Computed values

tetragonal Hf2WAg (No. 123)
functional: PET-MAD-S 1.6 (machine-learned potential)
incompressibility: 129 GPa

hexagonal VRuNi (No. 187)
functional: HISS
incompressibility: 277 GPa

tetragonal Zr3CuZn2 (No. 99)
functional: MACE-MPA-0 (machine-learned potential)
incompressibility: 88 GPa

rhombohedral ordered SnS0.2Te0.8 (No. 166)
functional: MACE-MPA-0 (machine-learned potential)
incompressibility: 40 GPa

monoclinic K2AcAlSe4 (No. 10)
functional: DFT (PBEsol)
incompressibility: 37 GPa

SnSi2Ge3N8 (Pm)
functional: DFT (PBEsol)
incompressibility: 183 GPa

monoclinic Sb3GaSe3STe2 (No. 8)
functional: r2SCAN+D3(BJ)
incompressibility: 27 GPa

Cd4S2SeTe (I-4)
functional: DFT-LDA
incompressibility: 57 GPa

orthorhombic NaTlInNbTe4 (No. 23)
functional: DFT (PBEsol)
incompressibility: 21 GPa

Rh3Zn2Sb (P-3m1)
functional: DFT (PBEsol)
incompressibility: 193 GPa

trigonal SrSnF6 (No. 149)
functional: WC
incompressibility: 27 GPa

tetragonal Ti5W3 (No. 123)
functional: PET-OMAD-S (machine-learned potential)
incompressibility: 142 GPa

CaZnSi2N4 (I-4)
functional: PET-OMAD-S+D3(BJ) (machine-learned potential)
incompressibility: 162 GPa

tetragonal ordered Hg0.5Zn0.5Se (No. 115)
functional: PET-MAD-S 1.6+D3(BJ) (machine-learned potential)
incompressibility: 56 GPa

Sr4AuGa (P4/mmm)
functional: HSE06 hybrid DFT
incompressibility: 20 GPa

trigonal Ba3SSe2 (No. 164)
functional: DFT (PBEsol)
incompressibility: 42 GPa

rhombohedral BaPdAu2 (No. 166)
functional: DFT (PBEsol)
incompressibility: 61 GPa

rhombohedral ordered Cd0.2Zn0.8Se0.2Te0.8 (No. 160)
functional: PET-OMAD-S+D3(BJ) (machine-learned potential)
incompressibility: 53 GPa

orthorhombic ordered Ta0.25Nb0.75Mo (No. 47)
functional: PET-OMat-S (machine-learned potential)
incompressibility: 214 GPa

tetragonal Ta2CrRu (No. 123)
functional: DFT (PBEsol)
incompressibility: 262 GPa

cubic HfCu3S4 (No. 215)
functional: vdW-DF2
incompressibility: 26 GPa

monoclinic BiSbSTe2 (No. 8)
functional: PET-OMAD-S+D3(BJ) (machine-learned potential)
incompressibility: 47 GPa

tetragonal FeMnNi (No. 107)
functional: MACE-MPA-0 (machine-learned potential)
incompressibility: 112 GPa

W3Te4 (P63/m)
functional: DFT (PBEsol)
incompressibility: 71 GPa

cubic MgAuCuGa (No. 216)
functional: HSE12s
incompressibility: 94 GPa

monoclinic CuGa2S3Br (No. 8)
functional: PET-MAD-S 1.6 (machine-learned potential)
incompressibility: 46 GPa

AgRhCo4Al6 (I4/mmm)
functional: PET-OMat-S (machine-learned potential)
incompressibility: 160 GPa

orthorhombic Pd3Pt5 (No. 38)
functional: DFT (PBEsol)
incompressibility: 253 GPa

rhombohedral ordered Cd0.8Mg0.2Se (No. 166)
functional: SevenNet-l3i5 (machine-learned potential)
incompressibility: 64 GPa

BaSc2La (P4/mmm)
functional: DFT (PBEsol)
incompressibility: 25 GPa

BiSbTe3 (P2/m)
functional: rVV10
incompressibility: 34 GPa

orthorhombic Ta5Pt (No. 65)
functional: r2SCAN meta-GGA
incompressibility: 224 GPa